First-principles data

crystal & case & theory & remark & result \\
\hline
As dangling bond (backed by one Al, one Ga and one In) with added Cl near the interface of Al2O3 on As-terminated In0.5Ga0.5As(001) & 0.8 Å into the In0.5Ga0.5As from interface 2, the lower As-terminated (001) face of In0.5Ga0.5As against Al2O3 & HSE06 & one site in one model; the site was built around H, so may be tight; a lower structure may be missing; the passivant doesn't stay bonded at the defect; the defect moves or rebonds away from this site; not checked against measurements & detachment energy of chlorine as a free atom, with the charge state staying at -1 2.65 eV \\
V_O + Cl near the interface of a-SiO2 on a-InGaZnO4 & 1.2 Å into the amorphous InGaZnO4 from interface 2 & HSE06 & one site in one model; an unsure charge correction; not checked against measurements & detachment energy of chlorine as a free atom, with the charge state staying at -1 2.83 eV \\
V_O + Cl near the interface of a-Al2O3 on a-InGaZnO4 & 0.4 Å into the amorphous Al2O3 from interface 2 & HSE06 & one site in one model; not checked against measurements & detachment energy of chlorine as a free atom, with the charge state staying at +1 2.95 eV \\